Sn on Si's site next to interstitial Cu in α-quartz SiO2 (space group P3221) (charge +1, atom: Cu with 2 O at 1.89 to 1.92 Å, part of the defect) was studied in HSE06 ΔSCF on r2SCAN geometries (remark: such values missed their lab check, which had only other elements), where its Cu 2p core-level binding energy shift relative to interstitial Cu in charge state +1 equals -0.13 eV.
A complex of a copper interstitial defect and substitutional indium in diamond cubic silicon (space group No. 227) (charge 0, atom: Cu with 9 Si at 2.41 to 2.85 Å and 1 In at 2.69 Å, part of the defect) was studied in PBEsol ΔSCF on r2SCAN geometries (remark: such values missed their lab check, which had only other elements; one k-point can split like atoms by about 0.3 eV), where its Cu 2p core-level binding energy shift relative to interstitial Cu in charge state +1 equals -0.48 eV.
A complex of an oxygen-site vacancy and a chlorine-for-oxygen substitution in copper(I) oxide (space group No. 224) (charge -1, atom: Cu with 1 Cl at 2.15 Å and 5 Cu at 2.34 to 2.65 Å, part of the defect) was studied in PBEsol ΔSCF on r2SCAN geometries (remark: such values missed their lab check, which had only other elements), where its Cu 2p BE shift vs. pristine crystal equals -0.33 eV.
Within HSE06 ΔSCF on r2SCAN geometries, interstitial Cu in zinc-blende GaAs (space group F-43m) (charge +1, atom: Cu with 4 As at 2.50 to 2.51 Å and 6 Ga at 2.87 to 2.89 Å, part of the defect) (remark: such values missed their lab check, which had only other elements; one k-point can split like atoms by about 0.3 eV) is found to have a Cu 2p XPS chemical shift vs. Cu on the Ga site (q = -2) of 1.82 eV.